Calculations on tricarbonyl(cycloheptatriene)molybdenum adsorbed on a full inhibitor layer of trimethoxy(propyl)silane (bound by Si(nPr)(OMe)3 + H* → SiC5H13O2* + CH4O; 2.8 per nm²) on a-SiO2 (4.1 OH/nm²) (1.45 nm² cell, gas at 10 Pa) with transition-state theory on HSE06-D3(BJ)//r2SCAN+rVV10 (remark: not checked against measurements; one patch of a glass that a learned potential made; the slab has a lower form; with estimated vibrations) yield a log10 of the equilibrium fractional coverage by the intact molecule, ignoring reactions (250 °C) of -8.8.
With ωB97M-V/SMD//B3LYP-D4, we obtain for the wet-etch step in which aqueous F⁻ together with NH4⁺ breaks the Si-Ge bond of Si(GeH3)(OH)2-GeH3 (cluster model for SiGe) (3 further explicit waters, etchant at 1 mol/L, its parts already together, associative path) (remark: this method missed its lab check; ωB97M-V's barriers for Ge and SiGe are far above those from measured etch rates) a Gibbs energy barrier at 25 °C (largest rise from the reactants or any minimum reached first) of 35.0 kJ/mol and a log10 of the Eyring rate per bond in s⁻¹ (25 °C, 1 mol/L of preassociated etchant) of 6.7.
With HSE, we obtain for substitutional Hf on the Al site in alpha-Al2O3 (charge 0, spin 1/2, about C3 symmetry, nucleus: Al with 6 O at 1.84 to 1.97 Å, 3.62 Å from the atom with the most spin, mean of 3 alike) (remark: the isotropic part lacks core polarization) a principal ²⁷Al hyperfine value (smallest in size) of 2.18 MHz, a principal ²⁷Al hyperfine value (middle in size) of 2.50 MHz and a principal ²⁷Al hyperfine value (largest in size) of 3.26 MHz.
Calculations on an O atom (bonded to 1 Ga and 3 Zn at 1.95 to 2.18 Å) in InGaZnO4 (amorphous, quench rate = 3 K/ps) (defect-free, quenched sample 2) with r2SCAN with semicore states (remark: such values missed their lab check; a learned potential made the glass) yield a quadrupole coupling C_Q of ¹⁷O of -2.85 MHz.
With r²SCAN, we obtain for the Σ51 (117)[1-10] symmetric tilt grain boundary in diamond-cubic C (remark: not checked against measurements) a work of cleaving the perfect crystal on the boundary's planes of 11.70 J/m².
Calculations on the Ne + Sc system (two neutral atoms in free space) (lowest electronic state found, relative to the separate atoms) with scalar-relativistic MP2 (remark: not checked against measurements) yield an interaction energy (0.4 Å apart) of 966.7 eV, an interaction energy (0.45 Å apart) of 712.2 eV, an interaction energy (0.5 Å apart) of 519.1 eV, an interaction energy (0.6 Å apart) of 284.7 eV, an interaction energy (0.7 Å apart) of 167.4 eV and an interaction energy (0.8 Å apart) of 105.8 eV.
Calculations on the Al_Zr substitutional defect in the TiN(001)/m-ZrO2(010)/TiN(001) heterostructure with 5.5 O/nm² in excess (3.4 Å from the electrode's outer plane at interface 1, in the monoclinic ZrO2, at a site bonded to 7 O, 9.2×10¹³ per cm²) with HSE (remark: one site in one model; the defect moves or rebonds away from this site) yield a number of Bader electrons that the electrode gains from the defect of -0.37 and a Bader charge of the Al atom of 2.58 e.
Calculations on Lu-substituted wurtzite GaN (41.7% cation-site substitution) (stress-free, one quasi-random Ga28Lu20N48 cell, single domain) with GGA-PBEsol (remark: not checked against measurements) yield an elastic constant C11 of 234 GPa, an elastic constant C12 of 125 GPa, an elastic constant C13 of 118 GPa, an elastic constant C33 of 188 GPa and an elastic constant C44 of 63 GPa.